First-principles data

formula & symmetry & system & theory & remark & ε$_{inf}$ & experimental value \\
\hline
Ca2ZnSi2O7 & P-421m & - & r²SCAN+D3 & - & 2.89 & - \\
rock-salt RbCl & Fm-3m & - & HSE06+D3 & - & 2.27 & electronic permittivity = 2.18 (298 K) \\
greenockite (cadmium(II) sulfide) & - & - & r²SCAN0 & - & 4.86 & electronic permittivity = 5.32 (wurtzite, 298 K) \\
chalcopyrite silver indium diselenide & - & cell and ions relaxed in r2SCAN+rVV10 & r²SCAN+rVV10 with independent particles and r²SCAN+rVV10's gap & - & 8.90 & electronic permittivity = 7.2 (298 K) \\
monoclinic BaCuB$_{2}$O$_{5}$ & C2 & cell and ions relaxed in r2SCAN+rVV10 & hybrid DFT (HSE06) & on the structure from r²SCAN+rVV10 & 2.96 & - \\
scheelite-type sodium periodate & - & cell and ions relaxed in r2SCAN+rVV10 & DFT (r2SCAN) & - & 3.07 & - \\
cubic ZrTe$_{3}$O$_{8}$ & Ia-3 & - & revPBE & - & 4.36 & - \\
Sr2AlNbO6 & Fm-3m & - & DFT (r2SCAN) & - & 4.24 & - \\
defect stannite HgIn$_{2}$Te$_{4}$ & - & - & DFT-LDA & - & 13.2 & electronic permittivity = 8.57 (defect stannite, single crystal, in the basal plane, 300 K, infrared reflectivity) \\
rhombohedral boron carbide & - & - & revPBE & - & 8.30 & - \\
1T-ZrS2 & P-3m1 & - & revPBE & it relaxed far from the starting structure & 5.84 & electronic permittivity = 9.23 (CdI2 type, in the basal plane, 298 K, infrared reflectance) \\
tetragonal BaLa$_{2}$ZnO$_{5}$ & I4/mcm & - & revPBE+D3 & - & 4.80 & - \\